Calculated properties

* W/o-Hf<sub>0.5</sub>Zr<sub>0.5</sub>O<sub>2</sub>/W stack in short circuit ((001)-oriented Pca2_1 film, (110)-oriented metal), 8 cation planes thick, ordered alloy, bcc W strained to fit the film, abrupt single-domain model, polarization counted from cubic fluorite, with 1/6 O added for each outermost cation at its top interface, polarized toward the top interface, at the interface that the polarization points toward: r²SCAN+rVV10 (remark: not checked against measurements) area-normalised count of contacts from film oxygen to electrode tungsten 11.4 per nm², minimum O(film)–W(electrode) interatomic distance d<sub>min</sub> 2.02 Å, mean separation of film O and electrode W atoms in contact across the interface 2.11 Å, area-normalised count of contacts from film zirconium to electrode tungsten 13.9 per nm², minimum Zr(film)–W(electrode) interatomic distance d<sub>min</sub> 2.82 Å, mean separation of film Zr and electrode W atoms in contact across the interface 3.22 Å
* clean (111) surface of copper, bis(ethylcyclopentadienyl)ruthenium adsorbed on a full inhibitor layer of butanethiol (bound by BuSH → C4H9S* + ½ H2; 6.1 per nm²), surface cell area 1.48 nm²: transition-state theory on optB88-vdW//r²SCAN+rVV10 (remark: not checked against measurements; with estimated vibrations) log10 of the rate coefficient for molecular desorption in s⁻¹ at 150 °C 11.8
* the gas-phase reaction HN(CH3)2 + SiCl(OSiH3)3 → HCl + Si(OSiH3)3(N(CH3)2), second reactant: a molecular model of a chloride; surface modeled: silica: transition-state theory with Eckart tunneling on r²SCAN-D4//ωB97X-D3(BJ) (remark: not checked against measurements; overstated, as the saddle lies below the reactants) common logarithm of the high-pressure limiting rate coefficient in cm³ molecule⁻¹ s⁻¹ at 100 °C -18.6, common logarithm of the high-pressure limiting rate coefficient in cm³ molecule⁻¹ s⁻¹ at 200 °C -18.2, common logarithm of the high-pressure limiting rate coefficient in cm³ molecule⁻¹ s⁻¹ at 300 °C -17.9, common logarithm of the high-pressure limiting rate coefficient in cm³ molecule⁻¹ s⁻¹ at 400 °C -17.6
* amorphous In-Ga-Zn oxide (In:Ga:Zn = 4:2:3), In atom (neighbours O at 2.07, 2.07, 2.10 and 2.16 Å; nearest metal In at 3.09 Å; 2.15 Å from the defect) at an O vacancy (charge +1; the missing O was bonded to 2 In and 1 Zn; nearest metals In at 2.0 Å, Zn at 2.1 Å, In at 2.2 Å, Ga at 3.5 Å and In at 3.5 Å): HSE06 on r²SCAN geometries (remark: not checked against measurements; a learned potential made the glass; it may ionize in a larger cell; this method's Ga and In couplings were 30 to 70% too small in two measured radicals; the isotropic part lacks core polarization; this form is never the stable one in HSE06) isotropic ¹¹⁵In HFCC 1191 MHz, principal value of A(¹¹⁵In) with the smallest magnitude 1162 MHz, principal hyperfine parameter A<sub>ii</sub> of ¹¹⁵In (second largest in magnitude) 1165 MHz, principal value of A(¹¹⁵In) with the largest magnitude 1244 MHz
* gas-phase reaction Cd(NEt2)2 → CdH(NEt2) + EtN=CHMe: ωB97M(2)//PBE0-D3(BJ) (remark: not checked against measurements) 298 K reaction enthalpy 58.3 kJ/mol
* polar orthorhombic (Pca21) Hf<sub>0.5</sub>Zr<sub>0.5</sub>O<sub>2</sub> with Bi on 18.8% of the cation sites and compensating vacancies on 4.69% of the O sites, stress-free, Hf<sub>13</sub>Zr<sub>13</sub>Bi<sub>6</sub>O<sub>61</sub> SQS supercell, one configuration: r2SCAN meta-GGA (remark: not checked against measurements) computed E<sub>gap</sub> (counting any defect levels) 3.22 eV
* bixbyite indium oxide, vacancy–Ti complex (V<sub>In</sub>–Ti<sub>In</sub>), charge -1, spin 1/2, on the In site with 6 O at a mean 2.18 Å and the In site with 6 O at a mean 2.19 Å, about C1 symmetry, nucleus: Ti with 6 O at 1.82 to 2.22 Å, part of the defect, 5.28 Å from the atom with the most spin: HSE06 hybrid DFT (remark: transition-metal guests' couplings missed their lab check; this charge is never the stable one) ⁴⁷Ti Fermi contact term a<sub>iso</sub> 0.02 MHz, ⁴⁷Ti anisotropic hyperfine coupling b (A∥ = a + 2b) -0.03 MHz
* amorphous In-Ga-Zn oxide (In:Ga:Zn = 1:1:2), nearest metal to an H on metal at an O vacancy holding one H (charge -1; with two electrons trapped on metals): r2SCAN meta-GGA (remark: such values missed their lab check; a learned potential made the glass; most sites may ionize in a larger cell; some sites include a lasting rearrangement of the glass; most sites are probably less stable than at charge +1) gallium-71 quadrupolar coupling magnitude C_Q averaged across 5 sites where the atom is gallium 12.9 MHz, lowest absolute value of e²qQ/h (C_Q) for ⁷¹Ga among 5 such sites occupied by gallium 3.8 MHz, maximum absolute ⁷¹Ga quadrupolar coupling constant C_Q among 5 sites where that atom is Ga 23.1 MHz, 1σ scatter in the magnitude of C_Q(⁷¹Ga) over 5 sites occupied by Ga 6.9 MHz
* a-InGaZnO (In:Ga:Zn = 4:1:1) with one O atom replaced by F, fluoride-type F with three In nearest neighbors (2.08, 2.28, 2.61 Å), defect in the +1 state: r2SCAN meta-GGA (remark: a learned potential made the glass) highest harmonic vibrational frequency of the defect atoms (host fixed) 442 cm^-1, atoms-in-molecules (AIM) charge on that fluorine atom -0.80 e
* orthorhombic titanium disilicide in Cmcm, random substitution of titanium by silicon, defect-to-lattice-site ratio 3.0:100, corresponding to 9% of the titanium positions: DFT (PBEsol) (remark: many defects may have changed form on relaxing) typical Ti–Ti nearest-neighbor distance 3.26 Å, typical shortest Ti–Si distance for each Ti atom 2.56 Å, typical Si–Si nearest-neighbor distance 2.43 Å
* splitting of chemisorbed CO<sub>2</sub> into adsorbed CO and an oxygen adatom on Si-terminated NiSi<sub>2</sub>(111): RPBE//rev-vdW-DF2 transition-state energy referenced to the vapor-phase reactant 1.03 eV
* orthorhombic diruthenium phosphide in Pnma, geometry optimized at the r²SCAN level, axis convention b < a < c: r²SCAN + Boltzmann transport with a constant mean free path (remark: this method missed its lab check; the bands' parts of the mean Hall coefficient nearly cancel, so unequal scattering could change even its sign) 1/(e·abs(mean R<sub>H</sub>)) at 295 K 5.52 ×10²² cm⁻³, μ<sub>H</sub>(295 K) per nm of mean free path 0.541 cm2/V·s
* amorphous InGaZnO4, O atom (bonded to 3 In; 3.34 Å from the defect) at an O vacancy (charge +2; the missing O was bonded to 1 In, 1 Ga and 1 Zn; nearest metals Zn at 2.3 Å, In at 2.6 Å, Ga at 2.7 Å, Zn at 3.2 Å and In at 3.4 Å): HSE06 on r²SCAN geometries (remark: such values missed their lab check; a learned potential made the glass) nuclear quadrupole coupling constant C_Q of ¹⁷O 5.31 MHz
* molybdenum (110) surface with an ordered (2×1) oxygen adlayer in three-fold hollows at half-monolayer coverage, reaction H2 → H* + H* (on the surface's metal atoms), surface cell area 1.12 nm²: r²SCAN+rVV10 (remark: this method missed its lab check on barriers) E<sub>a</sub> from the adsorbed state 0.01 eV, apparent activation energy relative to the separated reactants -0.10 eV
* Ti in place of one Si atom in the top plane of the Si-terminated CoSi2(111) surface, Ti relaxes off the site: r²SCAN+rVV10 on rescaled rev-vdW-DF2 geometries (remark: the same calculation in rev-vdW-DF2 missed its lab check on pure metals; the thin clean slab is slightly more stable with its upper planes slid) Ti_Si defect formation energy with chemical potentials from solid Ti and solid Si -0.09 eV, segregation energy relative to the equivalent site 6.1 Å below the surface (negative if this site is favored) -0.05 eV
* a-HfO<sub>2</sub>/a-In<sub>3</sub>GaZn<sub>2</sub>O<sub>8</sub> interface with a nearby oxygen vacancy, 2.9 Å into the amorphous In3GaZn2O8 from interface 1, total charge 0, reaction: the O vacancy + H2 → 2 H on its cations: r²SCAN+rVV10 (remark: one path at one site in one model; not checked against measurements) transition-state energy relative to the isolated neutral site and gas-phase H<sub>2</sub> 1.94 eV, formation energy of the final state from the neutral site and gas-phase H<sub>2</sub> 0.79 eV
* a-Cu<sub>80</sub>Si<sub>20</sub>, quenched from the melt: LDA on PBEsol geometries (remark: a learned potential made the glass) density of states at the Fermi energy N(E<sub>F</sub>) 0.25 states/(eV atom)
* the aqueous equilibrium [Zn(SO4)(H2O)5] ⇌ [Zn(SO4)(OH)(H2O)4]⁻ + H⁺, ligand, in any protonation state: sulfate: ωB97M-V/SMD//B3LYP-D4 with 12 explicit outer waters (remark: this method missed its lab check; the method's mean absolute error on like measurements is 1.6 log units) acid dissociation constant (pKa) at 25 °C 7.8, standard Gibbs free energy of reaction at 25 °C 44.3 kJ/mol
* Gd- and Ta-codoped o-HfO<sub>2</sub> (Pca2₁), Gd at 12.5% and Ta at 12.5% of the cation sublattice, fully relaxed, one Hf<sub>24</sub>Gd<sub>4</sub>Ta<sub>4</sub>O<sub>64</sub> special quasirandom structure (SQS), single-domain, x_1 along the long axis and x_3 along P, with P referenced to fluorite: DFT (PBEsol) (remark: not checked against measurements) C<sub>44</sub> 84 GPa, C<sub>55</sub> 82 GPa, C<sub>66</sub> 122 GPa
* anatase cell of 8 TiO<sub>2</sub> units with lanthanum replacing 1 of the titanium atoms and 1 Li in the interstices, most stable of the configurations tested, unstressed P1 structure, axes as in ideal anatase with a ≤ b, single-domain constant-strain values at 0 K: r²SCAN+rVV10 with PBEsol's Born charges and ε∞ (remark: this method missed its lab check; the cell is polar, so this may be a frozen ferroelectric's response) lowest principal value of the static dielectric constant κ 22.0, intermediate principal static dielectric constant 32.0, largest principal component of the total (electronic + ionic) static dielectric tensor 50.5
* the aqueous cleavage of the Si-Si bond of SiH2-Si on an edge of a ten-atom cage cut from silicon and capped with H, as on a (100) face (a cluster model of silicon) by HF2⁻, 3 further explicit waters, etchant at 1 mol/L, associative path: PBE0-D3(BJ)/SMD//B3LYP-D4 (remark: this method missed its lab check) free energy of the pre-reaction complex with respect to the isolated reactants at 25 °C 26.9 kJ/mol, ΔG‡(TS1) relative to separated reactants (Si–F formation + 2 H transfers, 25 °C) 70.9 kJ/mol, relative free energy ΔG of the adduct IM1 at 25 °C (separated reactants taken as zero) 55.9 kJ/mol, Gibbs energy of the 2nd intermediate with respect to the infinitely separated reactants at 25 °C (bond ruptured, new group attached to the centre) 86.2 kJ/mol, Gibbs energy ΔG of transition state 3 (hydrogen transfer step) with respect to infinitely separated reactants at 25 °C 86.1 kJ/mol, Gibbs free energy of the product complex relative to the separated reactants at 25 °C -19.7 kJ/mol
* cleavage of H from the cyclic adsorbate cyclo[C(CH(CH<sub>3</sub>)<sub>2</sub>)CH<sub>2</sub>CH<sub>2</sub>CH(CH<sub>3</sub>)CH<sub>2</sub>CH<sub>2</sub>]*, leaving cyclo[C(CH(CH<sub>3</sub>)<sub>2</sub>)CH<sub>2</sub>CH<sub>2</sub>CH(CH<sub>3</sub>)CH<sub>2</sub>CH]* and H*, on Ru(10-15): r²SCAN+rVV10//rev-vdW-DF2 (remark: not checked against measurements) reaction energy at infinite separation of the adsorbed species -0.75 eV
* molecule of H<sub>2</sub> occupying an interstice in an amorphous oxide of In and Zn in the atomic ratio 2:1, n-type limit with E<sub>F</sub> at the CBM, vs. H<sub>2</sub> gas: HISS (remark: a learned potential made the glass; not checked against measurements) standard deviation over sites beside voids of the formation energy (charge 0, where H2 splits as it settles) 0.20 eV, standard deviation of the formation energy across sites next to voids where H<sub>2</sub> remains intact (q = 0) 0.07 eV
* t-ZrO<sub>2</sub> (101) slab in vacuum (P42/nmc, 5 cation layers), Miller indices refer to a 3.6 × 3.6 × 5.2 Å cell, 4 O per 45 Å² cell on each surface replaced by 2 F each: PBEsol on r²SCAN+rVV10 geometries (remark: not checked against measurements; it may have no barrier to the lower form; only metastable) specific surface energy (mean of both faces, relative to the crystal and free HF and H2O at 0 K) -0.75 J m⁻², E<sub>rel</sub> w.r.t. bulk monoclinic P21/c, HF(g) and H<sub>2</sub>O(g) at 0 K -134.3 meV per cation, formation energy of the F-substituted slab from the clean slab and HF with loss of H<sub>2</sub>O, per O replaced by 2 F (negative if favourable) -1.378 eV, magnitude of the vacuum-level step across the film 0.00 eV
* amorphous In-Ga mixed oxide with a molar In-to-Ga ratio of 1:5, O atom (bonded to 3 Ga at 1.81 to 1.95 Å), pristine structure from quench run 2: HSE06 on r²SCAN geometries (remark: such values missed their lab check; a learned potential made the glass) nuclear quadrupole coupling constant C_Q of ¹⁷O 6.41 MHz
* F-terminated rutile TiO<sub>2</sub>(110) with terminal and bridging fluorine densities of 5.2 and 5.2 nm⁻², respectively, etch step *TiF2 + *O + HF(g) + HF(g) → *TiF2-F + *O-H + HF(g) (HF splitting its H-F bond over TiF2 and O, with a second HF as the proton's relay), site containing one Ti center with initial ligands O (1.86, 1.90, 1.90, 2.02 Å) and F (1.97, 1.97 Å), 1.15 nm² slab cell: RPBE//r²SCAN+rVV10 (remark: not checked against measurements; sensitive to the slab's thickness; the surface is metastable, as it has a lower form) E<sub>coads</sub> of both molecules before reaction (negative if bound) -0.11 eV, ΔE<sub>rxn</sub> (separated reactants → separated products) 1.08 eV, reaction energy to the adsorbed products, referenced to the separated reactants, excluding desorption 1.16 eV
* non-crystalline HfO<sub>2</sub> with 6.7 surface OH groups per square nanometer, reaction Ru(tmm)(CO)3 → Ru(tmm)(CO)2* + CO (Ru(tmm)(CO)3 = tricarbonyl(trimethylenemethane)ruthenium) at a full inhibitor layer of 3-hexyne (bound by hexyne + H* → C6H11*; 2.5 per nm²), 10 Pa gas pressure, 1.19 nm² cell: transition-state theory on ωB97M-V//r²SCAN+rVV10 (remark: not checked against measurements; a higher saddle may lie on the way; from a constrained structure, not a true saddle; one patch of a glass that a learned potential made; the separated products may be too high; with estimated vibrations) log10(net TOF / s⁻¹) at 150 °C, without competing reactions -35.9, log10(net TOF / s⁻¹) at 250 °C, without competing reactions -29.1, log10(net TOF / s⁻¹) at 350 °C, without competing reactions -24.5
* amorphous In-Ga-Zn oxide (In:Ga:Zn = 2:3:1), Ga atom (neighbours O at 1.81, 1.81 and 1.84 Å; nearest metal In at 3.01 Å; 1.91 Å from the defect) with the most spin in its sphere at an O vacancy (charge +1; the missing O was bonded to 2 In and 2 Ga; nearest metals Ga at 1.9 Å, In at 2.0 Å, In at 2.6 Å, Ga at 2.7 Å and Zn at 3.0 Å): LAK on r²SCAN geometries (remark: a learned potential made the glass; this form is never the stable one in HSE06) l = 0 component of the spin population in the atom's PAW augmentation sphere 0.062 electrons, atomic p spin population (PAW sphere) 0.087 electrons, d component of the site-projected spin magnetisation (PAW sphere) 0.012 electrons
* Si3Ge (P-4m2) with B on 3.12% of the Ge sites (3.8×10²⁰ cm⁻³), ordered alloy, periodic array of neutral dopants, at the undoped r2SCAN lattice, no spin-orbit coupling: TASK on r²SCAN geometries (remark: the same calculation in HSE06 missed its lab check) c-axis optical effective mass of the pure host with the Fermi level rigidly shifted to give the same hole density 0.293 m0, m*<sub>opt</sub> ⊥ c (rigid-band model of the undoped host at the same hole density) 0.296 m0
* cation-deficient wurtzite GaN with 2.08% of cation sites vacant to compensate Zr on 6.25% of cation sites, stress-free, Ga<sub>44</sub>Zr<sub>3</sub>N<sub>48</sub> SQS supercell, one configuration: DFT-LDA (remark: the same calculation in r2SCAN+rVV10 missed its lab check) basal-plane high-frequency permittivity ε<sub>∞</sub>,11, 3 ∥ c 5.89, ε<sub>∞</sub>,∥ 6.06
* Br<sub>2</sub> on a suspended single layer of MoS<sub>2</sub>, non-dissociative adsorption, θ = 0.72 nm⁻²: HSE06-D3//r²SCAN+rVV10 (remark: not checked against measurements) electronic adsorption energy ΔE<sub>ads</sub>, exothermic negative -0.46 eV
* 3C-silicon carbide in F-43m, Na interstitial (Na<sub>i</sub>), net charge +1 per defect, number density 1 x 10^20/cm^3, scattering by free charge carriers excluded: HSE06 (partly with r²SCAN force constants) + T-matrix and Boltzmann transport (remark: the same calculation in r2SCAN missed its lab check on dopants that give free carriers; the defect's scattering is probably a little low) average inverse relaxation time for phonon-defect scattering at 2 THz 0.15 ns⁻¹, average inverse relaxation time for phonon-defect scattering at 3 THz 0.90 ns⁻¹, average inverse relaxation time for phonon-defect scattering at 4 THz 3.5 ns⁻¹, average inverse relaxation time for phonon-defect scattering at 6 THz 30 ns⁻¹, average inverse relaxation time for phonon-defect scattering at 8 THz 110 ns⁻¹, average inverse relaxation time for phonon-defect scattering at 12 THz 210 ns⁻¹